{"compound": "La5SiTe4", "space_group": "I4/m, #87", "method": "r2SCAN meta-GGA", "width of the transparency window above the lowest plasmon [eV]": 0.00, "spectral bandwidth of optical hyperbolicity [eV]": 0.00, "chroma C*": 2, "L* value": 57, "CIE a*": 1, "b* (yellowness/blueness)": -2}
{"compound": "InNb2O6", "space_group": "C2/m, #12", "method": "r2SCAN meta-GGA", "width of the transparency window above the lowest plasmon [eV]": 2.70, "spectral bandwidth of optical hyperbolicity [eV]": 0.22, "chroma C*": 22, "L* value": 33, "CIE a*": 20, "b* (yellowness/blueness)": -9}
{"compound": "Fe3Co3Si2", "space_group": "R3m, #160", "method": "r2SCAN meta-GGA", "width of the transparency window above the lowest plasmon [eV]": 0.00, "spectral bandwidth of optical hyperbolicity [eV]": 0.00, "chroma C*": 5, "L* value": 81, "CIE a*": -5, "b* (yellowness/blueness)": -1}
{"compound": "BaMgBi2", "space_group": "I4/mmm, #139", "method": "r2SCAN+rVV10", "width of the transparency window above the lowest plasmon [eV]": 0.00, "spectral bandwidth of optical hyperbolicity [eV]": 1.24, "chroma C*": 13, "L* value": 62, "CIE a*": -2, "b* (yellowness/blueness)": -13}
{"compound": "La2MoN3", "space_group": "Immm, #71", "method": "r2SCAN meta-GGA", "width of the transparency window above the lowest plasmon [eV]": 0.00, "spectral bandwidth of optical hyperbolicity [eV]": 0.36, "chroma C*": 11, "L* value": 69, "CIE a*": 4, "b* (yellowness/blueness)": 10}
{"compound": "KSrCu2Te4", "space_group": "I4mm", "method": "r2SCAN+rVV10", "width of the transparency window above the lowest plasmon [eV]": 0.31, "spectral bandwidth of optical hyperbolicity [eV]": 1.78, "chroma C*": 33, "L* value": 59, "CIE a*": 31, "b* (yellowness/blueness)": 9}
{"compound": "Y3Se2S", "space_group": "Immm, #71", "method": "r2SCAN meta-GGA", "width of the transparency window above the lowest plasmon [eV]": 0.00, "spectral bandwidth of optical hyperbolicity [eV]": 0.00, "chroma C*": 37, "L* value": 83, "CIE a*": -2, "b* (yellowness/blueness)": 37}
{"compound": "rocksalt scandium monosulphide", "space_group": "Fm-3m, #225", "method": "r2SCAN meta-GGA", "width of the transparency window above the lowest plasmon [eV]": 0.77, "spectral bandwidth of optical hyperbolicity [eV]": 0.00, "chroma C*": 38, "L* value": 85.5, "CIE a*": -5, "b* (yellowness/blueness)": 38}